DFT results

formula  space group  method  result
Eu₂Pd₂In  C2/c, no. 15  DFT-r2SCAN  magnetic moment at the Eu site 6.82 μB; magnetic moment at the Pd site -0.04 μB
CrHP₂O₇·7H₂O  P1̄, no. 2  r2SCAN+U+rVV10  magnetic moment at the Cr site 2.43 μB
CuInGaO4  R3m  r2SCAN+U  magnetic moment at the Cu site 0.73 μB
CuCr₅S₈  F4̄3m, no. 216  DFT-r2SCAN  magnetic moment at the Cu site -0.14 μB
Ni₆Pt₂Sb  P1̄, no. 2  DFT-r2SCAN  magnetic moment at the Pt site 0.26 μB
Yb₂Zn(SO₄)₂(TeO₃)₂  P1̄, no. 2  DFT-r2SCAN  magnetic moment at the Yb site 0.94 μB
C₆H₁₈Cl₄CoN₂  P1̄, no. 2  r2SCAN+rVV10  magnetic moment at the Co site 2.48 μB
Tl2Mn2InS6  C2/m  DFT-r2SCAN  magnetic moment at the Mn site 3.50 μB; magnetic moment at the In site 0.03 μB
Nb₂Ni₃Ga  P6₃/mmc, no. 194  DFT-r2SCAN  magnetic moment at the Nb site 0.55 μB; magnetic moment at the Ni site 0.44 μB
Rb₂Y₂BiO₆  C2/m, no. 12  DFT-r2SCAN  magnetic moment at the Bi site 0.12 μB
HfZrNi₂Ge₄  P4mm, no. 99  DFT-r2SCAN  magnetic moment at the Hf site 0.04 μB; magnetic moment at the Zr site 0.06 μB; magnetic moment at the Ni site 0.47 μB
Cu₂FeO₄  I4₁/amd, no. 141  r2SCAN+U  magnetic moment at the Cu site -0.29 μB; magnetic moment at the Fe site 3.72 μB; magnetic moment at the O site 0.09 μB
RbPuTe2  P63/mmc  r2SCAN+rVV10  magnetic moment at the Pu site 4.97 μB; magnetic moment at the Te site -0.08 μB
Sc3MnRh4  P4/mmm  DFT-r2SCAN  magnetic moment at the Mn site 4.07 μB
LiEuBS₃  Pnma, no. 62  DFT-r2SCAN  magnetic moment at the Eu site 6.81 μB
InCrCl₄  C2/c, no. 15  r2SCAN+U+rVV10  magnetic moment at the Cr site 2.71 μB
TiTaZn₂  P4mm, no. 99  DFT-r2SCAN  magnetic moment at the Ti site 0.63 μB
Sc₂Co₃Pt  R3̄m, no. 166  DFT-r2SCAN  magnetic moment at the Sc site -0.36 μB; magnetic moment at the Co site 1.65 μB
SrRhO₃  Cmcm, no. 63  DFT-r2SCAN  magnetic moment at the Rh site 0.49 μB
CoPdAs₆  C2/m, no. 12  DFT-r2SCAN  magnetic moment at the Co site 0.32 μB; magnetic moment at the Pd site 0.05 μB
TiCoRhSi  F-43m  DFT-r2SCAN  magnetic moment at the Ti site 0.09 μB; magnetic moment at the Co site 1.59 μB; magnetic moment at the Rh site 0.33 μB; magnetic moment at the Si site 0.04 μB
NaSrFe₂Cl₈  C2/m, no. 12  r2SCAN+U+rVV10  magnetic moment at the Fe site 3.72 μB
C₃₀H₂₂Cl₄CuN₈O₄  P1̄, no. 2  r2SCAN+rVV10  magnetic moment at the Cu site 0.59 μB
Ba₆H₈S  R3̄, no. 148  DFT-r2SCAN  magnetic moment at the Ba site 0.04 μB
CsTlPuTe₃  P2₁/m, no. 11  r2SCAN+rVV10  magnetic moment at the Pu site 4.74 μB
VMoSe2S2  P-6m2  r2SCAN+rVV10  magnetic moment at the V site 0.97 μB; magnetic moment at the S site -0.08 μB
Na3Cd3OsO8  R-3m  DFT-r2SCAN  magnetic moment at the Os site 0.49 μB
juangodoyite Na₂Cu(CO₃)₂  P2₁/c, no. 14  DFT-r2SCAN  magnetic moment at the Cu site 0.66 μB
ScTaCoRu  F4̄3m, no. 216  DFT-r2SCAN  magnetic moment at the Sc site -0.10 μB; magnetic moment at the Ta site -0.10 μB; magnetic moment at the Co site 1.42 μB; magnetic moment at the Ru site 0.14 μB
Zr2CuZn3  P63/mmc  DFT-r2SCAN  magnetic moment at the Zr site 0.75 μB; magnetic moment at the Cu site 0.07 μB
Sc₂Pt₃Al₉  C2/c, no. 15  DFT-r2SCAN  magnetic moment at the Sc site 0.28 μB
PbIn2UBr8  P-1  r2SCAN+U  magnetic moment at the U site 1.97 μB